We ran DFT-PBEsol on a neutral Cu vacancy in CuSe2 [Pa-3] (24-atom cell) and found that its average outward breathing displacement of the defect's nearest neighbours is 0.021 angstrom and its displacement d_max of the most displaced host atom is 0.054 angstrom.
We ran DFT-PBE on a (100)-oriented Sc4InN5 surface [C2/m, monoclinic] (4.6 Å thin film) and found that its E_vac − E_F is 3.63 eV.
We ran PET-OMat-S+D3(BJ) (machine-learned potential) on GaSb-I and found that its atomic volume is 28.8 Å³ per atom.
When YLuV2O8 [I-4, tetragonal] is calculated with PET-OMat-S (machine-learned potential), the polycrystalline shear wave velocity is 3.144 km s⁻¹ and the Θ_D (elastic) is 459.9 K.
We ran DFT (LDA) on the (110) surface of IrNiGeSi [Pmm2] (4.5 Å film) and found that its mean density of states in a window of roughly ±0.2 eV centred on E_F is 0.641 states/eV per atom.
When Va_Al[0] (site 2 of 7) in Al13Os4 [P-1, triclinic] (34-atom simulation cell, Os-rich chemical potentials) is calculated with PET-OMAD-S (machine-learned potential), the E_form is 0.20 eV.
When a (010)-oriented Pt2Mo-type VNi2 surface (8.8 Å thin film) is calculated with DFT-PBEsol, the E_vac − E_F is 4.63 eV.
We ran rev-vdW-DF2 on W_Te[0] in W2Se3Te [P3m1, trigonal] (supercell of 24 atoms) and found that its average outward breathing displacement of the defect's nearest neighbours is -0.185 angstrom and its displacement d_max of the most displaced host atom is 0.206 angstrom.
We ran DFT-PBEsol on TaWMo2 [P2/m] and found that its bulk modulus is 275 GPa.
When a (010)-oriented MgSnO2 surface [P21/m, monoclinic] (7.0 Å thin film) is calculated with HSE06+D3(BJ), the computed E_gap is 2.70 eV.
We ran DFT-r2SCAN on Ga3Al3As5P [Cm, monoclinic] (remark: doubtful: it includes the strain energy of another functional's geometry) and found that its heat of formation is -0.55 eV atom⁻¹.
When an atomically thin sheet of LaOI [P4/nmm, tetragonal] (thickness 1 layer) is calculated with DFT (LDA), the heat of formation is -3.11 eV atom⁻¹.